Crystal  Symmetry  System  Method  Remark  Result  lab value
C5H11NO2  P2_1/c  under 6 GPa  rVV10  doubtful: two programs disagree under rVV10  electron effective mass m* 3.94 m₀  -
W2CoPtSi2  R-3m  -  MACE-MPA-0 (machine-learned potential)  doubtful: it relaxed to a cell whose proportions differ from the given one's by over 8%  volume 15.9 Å^3/atom  -
B4N3P  Amm2  -  hybrid DFT (HSE06)  -  theoretical smallest direct gap 1.434 eV  -
NaBa2Fe2N3  C2/c  -  MACE-MPA-0 (machine-learned potential)  -  Hill-averaged shear modulus G_H 22.30 GPa; Young's modulus (Voigt–Reuss–Hill average) 58.38 GPa; polycrystalline Poisson's ratio ν (Hill average) 0.309; longitudinal acoustic velocity (polycrystalline average) 3.966 km s⁻¹; v_t (polycrystal) 2.084 km s⁻¹; elastic-constant Debye temperature T_D 263.6 K  -
As1 Cd1 P1  I2_12_12_1  -  DFT (r2SCAN)  -  ΔH_f -0.14 eV per atom  -
B3 Mn2  Cmcm  ↑↓↑↓ spin stacking of (001) planes  DFT (r2SCAN)  -  magnetization M 0.00 μB per atom  -
C1 N3 Ti2 V2  Cmmm  -  MACE-MPA-0 (machine-learned potential)  -  Hill-averaged shear modulus G_H 149.4 GPa; Young's modulus (Voigt–Reuss–Hill average) 380.1 GPa; polycrystalline Poisson's ratio ν (Hill average) 0.273; longitudinal acoustic velocity (polycrystalline average) 9.140 km s⁻¹; v_t (polycrystal) 5.111 km s⁻¹; elastic-constant Debye temperature T_D 810.3 K  -
ZnAl2O4  Cmcm  -  rigid-ion Morse (force field)  -  Hill-averaged shear modulus G_H 107.0 GPa; Young's modulus (Voigt–Reuss–Hill average) 278.6 GPa; polycrystalline Poisson's ratio ν (Hill average) 0.301; longitudinal acoustic velocity (polycrystalline average) 8.533 km s⁻¹; v_t (polycrystal) 4.551 km s⁻¹; elastic-constant Debye temperature T_D 744.2 K  ZnAl2O4 (Fd-3m): Young's modulus 230 GPa (ceramic); ZnAl2O4 (gahnite, Fd-3m): shear modulus 95.1 GPa (Voigt-Reuss-Hill average, Brillouin scattering)
Al1 Po2 Tl1  I4/mcm  +1.5% (001) biaxial strain  DFT (LDA)  -  theoretical smallest direct gap 0.199 eV  -
Al1 Br6 Ga1 Pb1  R3  ε_[11-20] = +1%, uniaxial  HSE06+D3(BJ)  -  theoretical energy gap 3.59 eV  -
Al5 N4 P1  I-4m2  -  vdW-DF2  -  N(E) within ~0.2 eV of E_F 0.031 states/eV per atom  -
Br2 Cl2 Mg1 Tl2  I4/mmm  -  DFT (r2SCAN)  -  directionally averaged hole effective mass (harmonic mean) 0.841 m₀  -